Calculated properties

formula	space group	system	theory	remark	result
Mo(110), with half a layer of O in threefold hollows (2×1)	-	surface Mo atom (bonded to O and 10 Mo, and to O of the adsorbate; 1.1 Å below the adsorbate-free surface's top heavy atom) beside intact adsorbed H2O, coverage 0.89 per nm²	r2SCAN+rVV10	-	bond length Mo-O 2.11 Å; shortest bond length Mo-Mo 2.60 Å; longest bond length Mo-Mo 3.23 Å; bond length Mo-O (to the adsorbate) 2.32 Å
a Ge dangling bond (backed by three Ge) near the interface of SiO2 on Ge(001)	-	0.7 Å into the Ge from interface 1, total charge 0, reaction: Ge• + HF → Ge-F + H	r2SCAN + transition-state theory with a kT/h prefactor	one path at one site in one model; the released atom ends up bonded, not free; an end point may not be fully relaxed; not checked against measurements	log10 of the zero-point-corrected forward rate per second (at 125 °C) -6.9; log10 of the zero-point-corrected forward rate per second (at 400 °C) 1.4; log10 of the zero-point-corrected reverse rate per second (at 125 °C) -0.9; log10 of the zero-point-corrected reverse rate per second (at 400 °C) 5.0
fluorinated bixbyite In2O3(111), with 3.4 F per nm²	-	reaction In(HCOO)2* + F* → In vacancy + InF(HCOO)2(g) at a top In atom (originally bonded to 3 O and 3 F), 1.78 nm² cell	HSE06-D3(BJ)//r2SCAN+rVV10	not checked against measurements; a state may be metastable	desorption energy of the etch product 5.29 eV
amorphous indium gallium zinc oxide (In:Ga:Zn = 1:3:2 in atomic ratio) with interstitial hydrogen	-	averaged across samples	DD-PBE0	a learned potential made the glass; not checked against measurements; some of its traps are shallow in r2SCAN, and may ionise in a larger cell	transition level below conduction band (+1/-1, between each charge's most stable site) 0.13 eV
hfac* + H2O* → Hhfac* + OH* on Ru(0001)	-	Hhfac: hexafluoroacetylacetone (enol), hfac: hexafluoroacetylacetonate	rev-vdW-DF2	not checked against measurements	reaction energy (each species adsorbed separately) -0.06 eV
gaseous TiOF	-	name: fluorooxotitanium	ωB97M-V//ωB97X-D3(BJ)	not checked against measurements	adiabatic ionization energy 7.96 eV; vertical electron affinity 1.21 eV
hydroxylated monoclinic HfO2(-111), with 2.3 terminal OH and 2.3 bridging OH per nm²	-	band of the bend of OH bonded to Hf (one mode per cell) at the reacting site before the step (O)2HfCl2* + H2O → (O)2HfCl(OH)* + HCl (earlier: HfCl4 binds at O-H and loses Cl as HCl, then the grafted group loses Cl as HCl to another O-H), 1.3 nm² cell	r2SCAN+rVV10	not checked against measurements	infrared intensity (per cell, field normal to the surface) 2.9 km/mol
the gas-phase dissociative electron attachment e⁻ + In(iPr)2 → In(iPr) + iPr⁻	-	-	ωB97M-V//ωB97X-D3(BJ)	not checked against measurements	thermochemical threshold energy at 0 K 1.06 eV
ZrSi2	Cmcm	off-stoichiometric, +0.2 at.% Si	PBEsol + dilute-defect thermodynamics	the same calculation in r2SCAN missed its lab check on diffusion in compounds; a lower path may exist	effective activation energy at 300 °C of diffusion by the Si antisite-vacancy pair, formation plus migration (along b) 5.34 eV; effective activation energy at 300 °C of diffusion by the Zr antisite-vacancy pair, formation plus migration (along b) 9.13 eV; effective activation energy at 300 °C of diffusion by the Zr interstitial, formation plus migration (along b) 11.44 eV
A15 Nb3Al	Pm-3n	r2SCAN structure	r2SCAN with spin–orbit coupling	the lattice has imaginary phonons at 295 K in one or more functionals	product ρλ of resistivity and mean free path (constant mean free path) 8.06 ×10⁻¹⁶ Ω m²
Ruddlesden-Popper-type Ba2HfO4	-	(001)-oriented film under +2% biaxial strain, space group I4/mmm	r2SCAN+rVV10	not checked against measurements; functionals give different space groups	mean bond length of Ba 2.868 Å; shortest bond of Ba 2.603 Å; effective coordination number of Ba 8.4; largest displacement of Ba from its ideal site 0.06 Å; mean bond length of Hf 2.105 Å; shortest bond of Hf 2.082 Å
zinc blende SiGe	-	complex formed by a H interstitial and a Si vacancy (H_i–V_Si), an ordered alloy, charge -2, spin 1/2, about Cs symmetry, nucleus: Si with 4 Ge at 2.41 to 2.47 Å, 2.47 Å from the atom with the most spin, mean of 2 alike	HSE06 hybrid DFT	the isotropic part lacks core polarization	isotropic ²⁹Si hyperfine coupling a -55.2 MHz; axial ²⁹Si hyperfine coupling b (A∥ = a + 2b) -7.13 MHz
fluorosilicate glass (SiOF) with 7% F (modelled as Si36F8O68)	-	reaction Si-F + HBr → Si-Br + HF of one molecule with one Si-F bond, at one 1.57 Å bond picked as typical, with the attacked Si bonded to 1 F and 3 O, and the leaving F to 1 Si	r2SCAN+rVV10	not checked against measurements; the glass is a bond-switching model	energy of the molecule beside the bond before it reacts (relative to the free gas and the empty glass) -0.41 eV
(11-20) slab in vacuum with 10 cation layers cleaved from bulk wurtzite GaN (space group P6_3mc)	-	H2O adsorbed on both faces, 1 per 29 Å² on each	r2SCAN on r2SCAN+rVV10 geometries	not checked against measurements	energy relative to the bulk wurtzite (P63mc) phase and free H2O at 0 K 141.7 meV per cation
the gas-phase dissociative ionization e⁻ + ZnH(NEt2) → ZnH + NEt2⁺ (rearranged) + 2 e⁻	-	-	r2SCAN-D4//ωB97X-D3(BJ)	not checked against measurements	thermochemical threshold energy at 0 K 8.13 eV
zinc blende CdS	F-43m	Ga substitutional on Cd (Ga_Cd)	HSE06 hybrid DFT	a further charge may be stable; this method missed its lab check	highest stable charge 1 e; lowest stable charge 0.00 e
amorphous Al2O3/amorphous InGaZnO4 heterostructure	-	O atom (bonded to 1 N at 1.34 Å, 1 Al at 1.94 Å and 1 In at 2.22 Å; bonded to the added N; 1.8 Å into the amorphous Al2O3 from the interface) at an O vacancy with added N (charge +2; spin moment 1 μB; 2.5 Å into the amorphous Al2O3 from the interface) in a stack	HSE06 hybrid DFT	one small model of the interface; includes a wider rearrangement of the stack; atoms move off their sites	intrinsic-atomic-orbital (IAO) charge of O (ground state) -0.37 e
free-standing TiO2(001) (α-PbO2-type parent phase, Pbcn, No. 60, thickness of 5 cation layers)	-	indexed with a = 4.5 Å, b = 5.5 Å, c = 4.9 Å, no adsorbates	r2SCAN+rVV10	not checked against measurements; the k-mesh can miss a band edge	electron affinity (from the bulk band edge, mean of both faces) 4.28 eV
the reaction B2* → 2 B* on Si-terminated CoSi2(111)	-	-	RPBE//rev-vdW-DF2	the saddle has no imaginary mode on a rigid slab; the barrier may be too low, as DFT didn't follow the whole path	activation barrier from the adsorbed reactant 1.58 eV
amorphous In-Zn mixed oxide with a molar In-to-Zn ratio of 2:1	-	In atom (bonded to 6 O; 3.28 Å from the defect) at interstitial H (charge +1; as a hydroxyl; nearest metals In at 2.4 Å, In at 2.7 Å, In at 2.8 Å, In at 2.9 Å and In at 3.3 Å)	LAK on r2SCAN geometries	such values missed their lab check, which had only other elements; a learned potential made the glass; the sign means little, as η is near 1	quadrupole coupling C_Q of ¹¹⁵In 172 MHz
Na	P63/mmc	r2SCAN structure	r2SCAN meta-GGA	-	ballistic conductance per area (across the (0001) plane) 0.525 ×10¹⁵ S/m²; ballistic conductance per area (across the (10-10) plane) 0.525 ×10¹⁵ S/m²; ballistic conductance per area (across the (11-20) plane) 0.525 ×10¹⁵ S/m²; ballistic conductance per area (across the (10-11) plane) 0.524 ×10¹⁵ S/m²
Pca2_1 HfO2 (001) slab in vacuum (6 cation layers)	-	c polar, 52 Å² 1×2 cell, 2 × (OH⁻ on the P+ surface, H⁺ on the P− surface), 2 Nd replacing Hf in the outermost cation layer at P+, 1 oxygen vacancy per cell	r2SCAN on r2SCAN+rVV10 geometries	the same calculation in r2SCAN+rVV10 missed its lab check; the doped film is only metastable with the dopants in the middle	segregation energy from the film's middle (negative if favorable) -0.666 eV per Nd
Sn-substituted SiGe (F-43m, 3.7% Sn occupancy on the Ge site, 8.7×10²⁰ cm⁻³)	-	ordered alloy, periodically repeated neutral dopants, lattice constants fixed at the undoped r2SCAN values, no SOC	LAK on r2SCAN geometries	not checked against measurements	band velocity relative to the undoped band's (corrected for the array's band folding, conduction band, at the level that one electron per dopant would reach) 1; spectral weight kept by the unfolded band (conduction band, at the level that one electron per dopant would reach) 99 %; share of the band on Sn (conduction band, at the level that one electron per dopant would reach) 2.0 %; share of the band on the replaced atom before doping (conduction band, at the level that one electron per dopant would reach) 2.0 %
gas-phase dissociative ionization e⁻ + SiHEt2 → SiHEt + C2H5⁺ + 2 e⁻	-	-	ωB97M-V//ωB97X-D3(BJ)	not checked against measurements	thermochemical threshold energy at 0 K 10.43 eV
TiN(111), with a full layer of O in the places of the next N, and H on one O in three	-	F atom (bonded to B; accepting an H bond from O; one of 3 alike) of intact adsorbed BF3, coverage 1.08 per nm²	PBEsol ΔSCF on r2SCAN+rVV10 geometries	not checked against measurements; an idealized termination	core-level F 1s binding-energy shift (relative to F bonded to B in gaseous BF3, after adding the adsorbate-free surface's work function) -5.07 eV
model native oxide of Mo: a-MoO3, 4.1 OH nm⁻²	-	reaction O-H* + Hf(MeCp)2Me(OMe) → O-Hf(MeCp)2(OMe)* + CH4 (Hf(MeCp)2Me(OMe) = methoxo(methyl)bis(methylcyclopentadienyl)hafnium), 1.46 nm² periodic slab, gas held at 10 Pa	transition-state theory on r2SCAN+rVV10	this method missed its lab check on sticking probabilities; a lower, reacted state exists; an electron probably moves on adsorption; an upper limit; from a constrained structure, not a true saddle; one patch of a glass that a learned potential made; with estimated vibrations	log10 of the net rate per site in s⁻¹, ignoring competing reactions (150 °C) -0.8; log10 of the net rate per site in s⁻¹, ignoring competing reactions (250 °C) -1.5; log10 of the net rate per site in s⁻¹, ignoring competing reactions (350 °C) -1.9; log10 of the net rate per site in s⁻¹, ignoring competing reactions (450 °C) -2.1
gas-phase dissociation GeCl2(NEtMe)⁺ → GeCl2⁺ + NEtMe	-	-	ωB97M-V//ωB97X-D3(BJ)	not checked against measurements; the ion is at best metastable	dissociation energy at 0 K 3.96 eV
wurtzite-structure AlN with 6.25% of its cation sites occupied by B	-	0 GPa, one Al45B3N48 quasirandom supercell, spatially uniform +P to −P switching through P6_3/mmc	DFT (PBEsol)	-	spontaneous polarization (half the charge switched along c) 137.1 μC/cm²
Sb-doped layered hexagonal GaN (4.17% of cation sites, layers held flat)	-	stress-free, Ga46Sb2N48 SQS supercell, one configuration	r2SCAN+rVV10	-	volume per cation site 23.08 Å³; c/a ratio 1.482
aqueous conversion of [In(C3H4N2)(H2O)5]³⁺ (octahedral, singlet, ligand bound by 1 ring N, protonated at ring N) to [In(C3H4N2)(H2O)6]³⁺ (pentagonal bipyramidal, singlet, ligand bound by 1 ring N, protonated at ring N)	-	balanced by liquid water; ligand, in any protonation state: imidazole	LC-ωPBE-D3(BJ)/SMD//B3LYP-D4 with no outer waters	not checked against measurements	standard Gibbs energy change at 25 °C 25.0 kJ/mol
monoclinic ZrO2	P21/c	Ge substitutional on Zr (Ge_Zr), total magnetic moment 1 μB for q = +1 and 0 μB for q = 0	HISS	such values missed their lab check	vertical emission energy if radiative (electron capture at charge +1) 3.64 eV
amorphous SiO2 with 4.1 OH per nm²	-	band of the O-H stretch of hydrogen-bonded OH bonded to Si (the higher in wavenumber of 2 such; one mode per cell) at the reacting site before the step O-H* + SiMe3(NMe2) → O-SiMe2(NMe2)* + CH4, 1.5 nm² cell	DFT (PBEsol)	one small patch, and a learned potential made the glass	mean length of the stretching bonds 0.991 Å